Q: What does LDA give for delta-molybdenum mononitride (space group P6_3mc, hexagonal)?
A: The N(E) within ~0.4 eV of EF is 0.409 states/eV per atom.

Task: estimate the r2SCAN result for Ga(Hg) in LaHg intermetallic (space group P4/mmm, tetragonal) (under +3% of biaxial strain in the (001) plane, 1 in 16).
Answer: N(E) within ~0.4 eV of EF 1.051 states/eV per atom